Q: What does harmonic transition-state theory on optB88-vdW//rev-vdW-DF2 give for CH3OH(ads) → CH2OH(ads) + H(ads) on Ir(111) at a Cl precoverage of 7.8 nm⁻² (supercell area of 1.03 nm²) (remark: the same calculation in rev-vdW-DF2 missed its lab check on clean surfaces' barriers; the layer rearranges into a higher form than its reference, and a lower one may exist; the barrier may be too high, as the path starts above the reactants' lowest state; the search may have missed a lower arrangement of the layer)?
A: The log10 of the forward rate coefficient in s⁻¹ at 200 °C is 2.2, the log10 of the forward rate coefficient in s⁻¹ at 300 °C is 4.2, the log10 of the forward rate coefficient in s⁻¹ at 400 °C is 5.5 and the log10 of the reverse rate constant in s⁻¹ at 300 °C, per site at unit coverages is 9.0.

Q: What does harmonic transition-state theory on rev-vdW-DF2 give for the reaction MoF5* + Si* → MoF4* + SiF* on Mo(110) precovered with 10.7 Si per nm² (1.12 nm² cell) (remark: this method missed its lab check on clean surfaces' barriers; a ligand has nearly left the adsorbed molecule; an adsorbed state may be short-lived; the surface itself rearranges; the path may rise further; only an estimate, as no saddle converged; may be too fast, as any rise to the separated fragments isn't counted)?
A: The log10 of the forward rate constant in site⁻¹ s⁻¹ at 200 °C and unit coverages is 0.1, the log10 of the forward rate constant in site⁻¹ s⁻¹ at 300 °C and unit coverages is 2.2 and the log10 of the forward rate constant in site⁻¹ s⁻¹ at 400 °C and unit coverages is 3.6.

Task: estimate the harmonic transition-state theory on rev-vdW-DF2 result for the elementary step Mo(NH2)(CO)4* → Mo(CO)4* + NH2* on the Mo/N termination of β-Mo2N(001) (remark: this method missed its lab check on barriers; a ligand is bound by another atom than usual).
Answer: log10 of the forward rate coefficient in s⁻¹ at 200 °C 5.1, log10 of the forward rate coefficient in s⁻¹ at 300 °C 6.5 and log10 of the forward rate coefficient in s⁻¹ at 400 °C 7.6

Task: estimate the harmonic transition-state theory on rev-vdW-DF2 result for breakdown of OC(O)CC(O)O already adsorbed on platinum (111) into CC(O)O* and CO2* (remark: this method missed its lab check on barriers).
Answer: log10 of the forward rate coefficient in s⁻¹ at 200 °C 6.1, log10 of the forward rate coefficient in s⁻¹ at 300 °C 7.4, log10 of the forward rate coefficient in s⁻¹ at 400 °C 8.4 and log10 of the reverse rate constant in s⁻¹ at 300 °C, per site at unit coverages -3.1

Task: estimate the harmonic transition-state theory on optB88-vdW//rev-vdW-DF2 result for dissociation of adsorbed Al(CH3)Cl2 into Al(CH3)Cl* and Cl* on Al-terminated ZrAl3(110) (D0₂₃ structure) (remark: the same calculation in rev-vdW-DF2 missed its lab check on barriers).
Answer: log10 of the forward rate coefficient in s⁻¹ at 200 °C 11.4, log10 of the forward rate coefficient in s⁻¹ at 300 °C 11.6, log10 of the forward rate coefficient in s⁻¹ at 400 °C 11.8, log10 of the reverse rate constant in s⁻¹ at 300 °C, per site at unit coverages 11.7 and log10 of the reactive uptake coefficient per gas-surface collision at T = 300 °C 0.0

Q: What does harmonic transition-state theory on rev-vdW-DF2 give for the reaction Cu(CH3CH(CH2)CH3)* → Cu(CH3C(CH2)CH3)* + H* on Al/Cu-terminated θ-CuAl2(101) (remark: this method missed its lab check on barriers; a bond is so stretched that an adsorbate may be little more than its pieces)?
A: The log10 of the forward rate coefficient in s⁻¹ at 200 °C is 5.4, the log10 of the forward rate coefficient in s⁻¹ at 300 °C is 6.7 and the log10 of the forward rate coefficient in s⁻¹ at 400 °C is 7.6.

Task: estimate the harmonic transition-state theory on rev-vdW-DF2 result for the reaction NiCp(NO)* + H* → Ni(NO)* + CpH* on Ni-terminated δ-Ni2Si(100) (axes b < a < c) (remark: this method missed its lab check on barriers; an adsorbate's ring lies on the surface, and has nearly left its metal; the saddle is only one stage's, and another may be higher; DFT didn't follow the whole path).
Answer: log10 of the forward rate constant in site⁻¹ s⁻¹ at 200 °C and unit coverages 6.6, log10 of the forward rate constant in site⁻¹ s⁻¹ at 300 °C and unit coverages 7.6 and log10 of the forward rate constant in site⁻¹ s⁻¹ at 400 °C and unit coverages 8.4

Q: What does harmonic transition-state theory on RPBE//rev-vdW-DF2 give for the reaction CH3N(CH3)CH2CHN(CH3)CH3* → CH3N(CH3)CH2CH* + N(CH3)2* on Co/Si-terminated CoSi2(110)?
A: The log10 of the forward rate coefficient in s⁻¹ at 200 °C is 5.1, the log10 of the forward rate coefficient in s⁻¹ at 300 °C is 6.6, the log10 of the forward rate coefficient in s⁻¹ at 400 °C is 7.7 and the log10 of the reverse rate constant in s⁻¹ at 300 °C, per site at unit coverages is -2.8.

Q: What does harmonic transition-state theory on rev-vdW-DF2 give for the dissociation of adsorbed TaNBr4 into adsorbed TaBr4 and adsorbed N on the N-terminated (10-11) surface of ε-TaN (remark: this method missed its lab check on barriers; a lower path, on which other bonds change too, may exist)?
A: The log10 of the forward rate coefficient in s⁻¹ at 200 °C is -13.1, the log10 of the forward rate coefficient in s⁻¹ at 300 °C is -8.6, the log10 of the forward rate coefficient in s⁻¹ at 400 °C is -5.4 and the log10 of the reverse rate constant in s⁻¹ at 300 °C, per site at unit coverages is -6.1.

Task: estimate the harmonic transition-state theory on RPBE//rev-vdW-DF2 result for the reaction Ni(CH2CHCH2)(Cp)* → Ni(cyclo[CCHCHCHCH])(CH2CHCH2)* + H* on Ni/Si-terminated NiSi(111) precovered with 2.6 N(CH3)2 per nm² (supercell area of 1.16 nm²) (remark: the layer rearranges into a higher form than its reference, and a lower one may exist; the barrier may be too high, as the path starts above the reactants' lowest state; may be too fast, as any rise to the separated fragments isn't counted; the reactant is unbound in this method, so this means little).
Answer: log10 of the forward rate coefficient in s⁻¹ at 200 °C -0.7, log10 of the forward rate coefficient in s⁻¹ at 300 °C 1.6 and log10 of the forward rate coefficient in s⁻¹ at 400 °C 3.2

Task: estimate the harmonic transition-state theory on RPBE//rev-vdW-DF2 result for SiCl4* → SiCl3* + Cl* on I-precovered, Si-terminated NbSi2(10-12) (5.2 I/nm²) (supercell area of 1.53 nm²) (remark: the surface itself rearranges; may be too fast, as any rise to the separated fragments isn't counted; the reactant is unbound in this method, so this means little).
Answer: log10 of the forward rate coefficient in s⁻¹ at 200 °C -10.0, log10 of the forward rate coefficient in s⁻¹ at 300 °C -6.1 and log10 of the forward rate coefficient in s⁻¹ at 400 °C -3.5

Q: What does harmonic transition-state theory on RPBE//rev-vdW-DF2 give for the elementary step cyclo[C(CH3)CH2CH2CH2CH]* → cyclo[C(CH3)CH2CH2CHCH]* + H* on the Hf/N-terminated HfN(100) surface (remark: the reactant is unbound in this method, so this means little)?
A: The log10 of the forward rate coefficient in s⁻¹ at 200 °C is 4.2, the log10 of the forward rate coefficient in s⁻¹ at 300 °C is 5.7 and the log10 of the forward rate coefficient in s⁻¹ at 400 °C is 6.9.

Task: estimate the harmonic transition-state theory on r2SCAN+rVV10//rev-vdW-DF2 result for the reaction RuF5* → RuF4* + F* on Ru/Si-terminated CsCl-type RuSi(110) with 7.2 CH3 per nm² preadsorbed (supercell area of 0.97 nm²) (remark: the same calculation in rev-vdW-DF2 missed its lab check on clean surfaces' barriers; the surface itself rearranges; the layer rearranges into a higher form than its reference, and a lower one may exist; the saddle has no imaginary mode on a rigid slab; the saddle is mainly another motion than the bond's breaking; may be too fast, as any rise to the separated fragments isn't counted).
Answer: log10 of the forward rate coefficient in s⁻¹ at 200 °C 8.2, log10 of the forward rate coefficient in s⁻¹ at 300 °C 9.1 and log10 of the forward rate coefficient in s⁻¹ at 400 °C 9.8

Q: What does harmonic transition-state theory on rev-vdW-DF2 give for the reaction NH* → H* + N* on Al/Co-terminated CoAl(110) precovered with 14.3 Al per nm² (0.91 nm² cell) (remark: this method missed its lab check on clean surfaces' barriers)?
A: The log10 of the forward rate coefficient in s⁻¹ at 200 °C is -3.2, the log10 of the forward rate coefficient in s⁻¹ at 300 °C is -0.3 and the log10 of the forward rate coefficient in s⁻¹ at 400 °C is 1.8.

Task: estimate the harmonic transition-state theory on r2SCAN+rVV10//rev-vdW-DF2 result for decomposition of adsorbed RuH(PF3)2 to adsorbed RuH(PF3) and adsorbed PF3 on Al/Ru-terminated RuAl(110) (remark: the same calculation in rev-vdW-DF2 missed its lab check on barriers; the slab's lower magnetic state isn't used).
Answer: log10 of the forward rate coefficient in s⁻¹ at 200 °C 8.6, log10 of the forward rate coefficient in s⁻¹ at 300 °C 9.3 and log10 of the forward rate coefficient in s⁻¹ at 400 °C 9.8

Q: What does harmonic transition-state theory on optB88-vdW//rev-vdW-DF2 give for the reaction Ni(acac)* → Ni(CH3C(O)CHC(CH2)O)* + H* on Al-terminated NiAl(100) (acac: acetylacetonate) (remark: the same calculation in rev-vdW-DF2 missed its lab check on barriers)?
A: The log10 of the forward rate coefficient in s⁻¹ at 200 °C is 5.9, the log10 of the forward rate coefficient in s⁻¹ at 300 °C is 7.0, the log10 of the forward rate coefficient in s⁻¹ at 400 °C is 7.8 and the log10 of the reverse rate constant in s⁻¹ at 300 °C, per site at unit coverages is -1.1.

Q: What does harmonic transition-state theory on r2SCAN+rVV10//rev-vdW-DF2 give for N(CH3)2* → CH3NCH2* + H* on Si-terminated Mo3Si(110) with 11.8 Si/nm² preadsorbed (supercell area of 1.35 nm²) (remark: the same calculation in rev-vdW-DF2 missed its lab check on clean surfaces' barriers; the surface itself rearranges; the barrier may be too low, as DFT didn't follow the whole path)?
A: The log10 of the forward rate coefficient in s⁻¹ at 200 °C is -3.3, the log10 of the forward rate coefficient in s⁻¹ at 300 °C is -0.5, the log10 of the forward rate coefficient in s⁻¹ at 400 °C is 1.4 and the log10 of the reverse rate constant in s⁻¹ at 300 °C, per site at unit coverages is -1.0.

Task: estimate the harmonic transition-state theory on optB88-vdW//rev-vdW-DF2 result for the reaction Hdmap* → dmap* + H* on Al/Cu-terminated η2-CuAl(001) (axes b < c < a) (Hdmap: 1-dimethylamino-2-propanol, dmap: 1-dimethylamino-2-propoxide) (remark: the same calculation in rev-vdW-DF2 missed its lab check on barriers).
Answer: log10 of the forward rate coefficient in s⁻¹ at 200 °C 12.0, log10 of the forward rate coefficient in s⁻¹ at 300 °C 12.1, log10 of the forward rate coefficient in s⁻¹ at 400 °C 12.2, log10 of the reverse rate constant in s⁻¹ at 300 °C, per site at unit coverages 0.1 and log10 of the reactive uptake coefficient per gas-surface collision at T = 300 °C 0.0

Q: What does harmonic transition-state theory on rev-vdW-DF2 give for the Langmuir–Hinshelwood step TiF* + H* → Ti* + HF* on the Si/Ti-terminated (0001) face of Ti5Si3 (remark: this method missed its lab check on barriers; the program warned about an electronic state)?
A: The log10 of the forward rate constant in site⁻¹ s⁻¹ at 200 °C and unit coverages is -19.5, the log10 of the forward rate constant in site⁻¹ s⁻¹ at 300 °C and unit coverages is -13.6, the log10 of the forward rate constant in site⁻¹ s⁻¹ at 400 °C and unit coverages is -9.5 and the log10 of the reverse rate constant in s⁻¹ at 300 °C, per site at unit coverages is 13.1.

Q: What does harmonic transition-state theory on r2SCAN+rVV10//rev-vdW-DF2 give for SiCl2N(CH3)2* → N(CH3)2* + SiCl2* on the Sc/Si-terminated ScSi(010) surface (lattice parameters c < a < b) (remark: the same calculation in rev-vdW-DF2 missed its lab check on barriers; further bonds break past the saddle)?
A: The log10 of the forward rate coefficient in s⁻¹ at 200 °C is 3.2, the log10 of the forward rate coefficient in s⁻¹ at 300 °C is 4.9, the log10 of the forward rate coefficient in s⁻¹ at 400 °C is 6.2 and the log10 of the reverse rate constant in s⁻¹ at 300 °C, per site at unit coverages is 3.0.

Q: What does harmonic transition-state theory on rev-vdW-DF2 give for SiHF3(a) → SiHF2(a) + F(a) on the Si-terminated (110) face of Mo5Si3 (remark: this method missed its lab check on barriers)?
A: The log10 of the forward rate coefficient in s⁻¹ at 200 °C is 1.9, the log10 of the forward rate coefficient in s⁻¹ at 300 °C is 3.6, the log10 of the forward rate coefficient in s⁻¹ at 400 °C is 4.7, the log10 of the reverse rate constant in s⁻¹ at 300 °C, per site at unit coverages is -2.4 and the log10 of the reactive uptake coefficient per gas-surface collision at T = 300 °C is -9.8.

Task: estimate the harmonic transition-state theory on r2SCAN+rVV10//rev-vdW-DF2 result for SiH3CH3* → SiH2CH3* + H* on I-precovered, Si-terminated TaSi2(10-12) (6.5 I/nm²) (supercell area of 1.53 nm²) (remark: the same calculation in rev-vdW-DF2 missed its lab check on clean surfaces' barriers; the surface itself rearranges; an adsorbed state may be short-lived; the barrier may be far too high, as the path may not begin at the reactant's lowest pose; the layer rearranges into a higher form than its reference, and a lower one may exist; the search may have missed a lower arrangement of the layer; the barrier may be far too high, as the top wasn't joined to the reactant; getting through the layer probably has a higher barrier; no saddle, as the path falls straight to the products).
Answer: log10 of the forward rate coefficient in s⁻¹ at 200 °C -3.4, log10 of the forward rate coefficient in s⁻¹ at 300 °C -1.2 and log10 of the forward rate coefficient in s⁻¹ at 400 °C 0.4

Task: estimate the harmonic transition-state theory on RPBE//rev-vdW-DF2 result for the reaction Ru(EtCp)2* → Ru(EtCp)* + (EtCp)* on Ru(10-15) precovered with 5.9 NH per nm² (supercell area of 1.69 nm²) (remark: the layer rearranges into a higher form than its reference, and a lower one may exist; an adsorbate's ring lies on the surface, and has nearly left its metal; an adsorbed state may be short-lived; the barrier may be too high, as the path starts above the reactants' lowest state; the search may have missed a lower arrangement of the layer; may be too fast, as any rise to the separated fragments isn't counted; the reactant is unbound in this method, so this means little).
Answer: log10 of the forward rate coefficient in s⁻¹ at 200 °C 4.9, log10 of the forward rate coefficient in s⁻¹ at 300 °C 6.2 and log10 of the forward rate coefficient in s⁻¹ at 400 °C 7.2

Task: estimate the harmonic transition-state theory on optB88-vdW//rev-vdW-DF2 result for the reaction Sc(MeCp)3* → Sc(MeCp)2* + (MeCp)* on Al/Sc-terminated Al3Sc(111) precovered with 3.4 C2H5 per nm² (2.03 nm² cell) (remark: the same calculation in rev-vdW-DF2 missed its lab check on clean surfaces' barriers; the surface itself rearranges; the layer rearranges into a higher form than its reference, and a lower one may exist; the barrier may be too high, as the path starts above the reactants' lowest state; only an estimate, as no saddle converged; may be too fast, as any rise to the separated fragments isn't counted).
Answer: log10 of the forward rate coefficient in s⁻¹ at 200 °C -2.3, log10 of the forward rate coefficient in s⁻¹ at 300 °C 0.3 and log10 of the forward rate coefficient in s⁻¹ at 400 °C 2.1